1. orthorhombic Ca2FeCo3Si4 [C222]: rVV10 density of electronic states g(E) within roughly 0.4 eV on either side of the Fermi level 0.602 states/eV per atom, mixing energy relative to CaFe2Si2 and CaCo2Si2 in the I4/mmm structure -6.558 meV per atom